Crystal; Space group; Case; Functional; Remark; Result
KSb2O4; Fd-3m; -; r2SCAN+rVV10; -; "density ρ 4.80 g/cm^3; energy above the convex hull of competing phases 509 meV per atom; cohesive energy Ec 3.72 eV per atom; electronic DOS g(EF) 0.16 per eV per atom"
monoclinic PaGe; No. 12; -; r²SCAN; the magnetic order is undecided; "maximum atomic magnetic moment μ_max 0.52 μB; saturation magnetization 0.00 T; abs(P(EF)) 0.00 %; E(lowest non-FM order) − E(FM) -1 meV per magnetic atom"
triclinic W2V2O11; No. 2; -; r2SCAN, of the electrons alone, at long wavelengths; -; "RI 2.351; double refraction 0.484"
rhombohedral ordered In0.5Ga12.5N2; No. 166; -; r²SCAN; -; calculated band gap Eg 0.0 eV
tetragonal Ag3SbTe4 (101) surface; No. 121; -; r²SCAN; -; E_surf 0.2 J/m2
hexagonal MoIn2AgS2; No. 187; -; r2SCAN+rVV10; -; "shear elastic modulus 14 GPa; tensile modulus 38 GPa"
triclinic Mg11Bi2Ba2Tl2F34; No. 2; -; r²SCAN; -; "density ρ 4.97 g/cm^3; energy above the convex hull of competing phases 29 meV per atom; cohesive energy Ec 4.72 eV per atom"
orthorhombic AlZnON; No. 26; -; r²SCAN; -; "density ρ 4.61 g/cm^3; energy above the convex hull of competing phases -10 meV per atom; cohesive energy Ec 4.87 eV per atom"
cubic Sn3Nb12Sb; No. 202; -; r²SCAN; -; volume per atom 19 A^3/atom
rhombohedral BiBr3; No. 167; -; Meep, on r2SCAN with the gap of HSE06; -; "ER of the wire-grid polarizer (WGP) at 248 nm 29.4 dB; wire-grid transmittance T at λ = 248 nm 45 %"
tetragonal AlCd2CuTe4; No. 121; -; an optimally tuned hybrid (PBE-based, with a spin-orbit correction); -; calculated lowest direct band gap minus fundamental band gap from the optimally tuned hybrid 0.00 eV
cubic ZnCu3O4; No. 218; -; r2SCAN+U; -; "shear elastic modulus 52 GPa; tensile modulus 142 GPa"
Cs8Pb7CdO12; R3; -; HSE; -; net spin moment 0.0 μB per atom
rhombohedral ordered PtTe0.75Se0.25; No. 160; spin-orbit: if heavy; the bands' velocities (r2SCAN, with PBEsol's spin-orbit correction); -; plasma frequency ωp (r²SCAN, with any spin-orbit correction) 5.01 eV
orthorhombic HgGeSe3; No. 17; -; r2SCAN+rVV10; -; "shear elastic modulus 14 GPa; tensile modulus 36 GPa"
cubic GaTi3C4 (221) surface; No. 221; -; r²SCAN; -; E_surf 1.4 J/m2
Cd5Se4S; P3m1; -; AMSET without the carriers' screening of phonons (r2SCAN's bands fitted to HSE06's, with spin-orbit coupling); -; "μe (AMSET, 900 K) 75 cm²/(V s); (S²σ)_max (n-type, T = 900 K, AMSET) 3.4 μW/(cm K²); Seebeck coefficient calculated with AMSET at 900 K and an electron concentration of 10¹⁹ cm⁻³ -186 uV/K; maximum figure of merit zT under electron doping at 900 K using an assumed lattice thermal conductivity 0.25; electron drift mobility along the second-best axis at T = 900 K from AMSET 79 cm²/(V s); Fröhlich scattering rate for electrons in the pristine material at 900 K 133.8 per ps"
orthorhombic Cu4Pd4Ba5; No. 51; -; r2SCAN+rVV10; -; ΔEf -0.3 eV per atom
trigonal TaKO2F; No. 152; -; r²SCAN; -; ΔEf -2.8 eV per atom
rhombohedral ordered Zr0.2Ti0.8C; No. 166; -; r²SCAN; -; bulk modulus B 253 GPa
SiB4As3; P-43m; spin-orbit: if heavy; linear response in r2SCAN; -; EPC constant λ 0.41
chalcopyrite BeGeAs2; -; temperature: 300, grain: 20; Boltzmann equation in r2SCAN+rVV10; -; "direction-averaged lattice contribution to the thermal conductivity at 300 K from Boltzmann transport theory at the r2SCAN level 46.99 W/(m K); r2SCAN BTE phonon thermal conductivity κph in the direction of poorest heat conduction at 300 K 45.87 W/(m K); highest-to-lowest directional ratio of lattice thermal conductivity κl at 300 K obtained by solving the BTE with r2SCAN force constants 1.04; ⟨Γ/ω⟩ (phonon BTE, r2SCAN, 300 K) 0.25 %; wave-like tunneling fraction of the lattice thermal conductivity at 300 K from the Boltzmann transport equation with r2SCAN 0.29 %; direction-averaged lattice thermal conductivity κL for 20 nm grains at 300 K from dispersion-corrected r2SCAN 5.77 W/(m K)"
trigonal Ga20Au11K; No. 164; -; r2SCAN+rVV10; -; calculated band gap Eg 0.0 eV
rhombohedral ordered PtSn0.25Ge0.75Te (21-31) surface; No. 146; -; r2SCAN+rVV10; may be polar; E_surf 1.2 J/m2
Pb2TiVO6; Pmm2; -; r2SCAN+U; -; bulk modulus B 70 GPa
orthorhombic BeK2Si4; No. 59; -; r²SCAN; -; volume per atom 27 A^3/atom
rhombohedral BiLa2NaSeS (01-18) surface; No. 160; -; r2SCAN+rVV10; -; E_surf 0.5 J/m2
tetragonal SiS2 (100) surface; No. 98; -; r²SCAN; -; E_surf 0.2 J/m2
orthorhombic Al5Ge3; No. 63; -; r²SCAN; -; "shear elastic modulus 33 GPa; tensile modulus 86 GPa"
hexagonal In2Au3Pr; No. 194; wavelength: 633, thickness: 10; PBEsol, from the optical spectrum; -; Drude plasma frequency 4.04 eV
ReB3; P-6m2; -; GGA-PBEsol; -; bulk modulus B 337 GPa
hexagonal Nb3TeI7; No. 186; -; r2SCAN+D4; -; "shear elastic modulus 16 GPa; tensile modulus 39 GPa"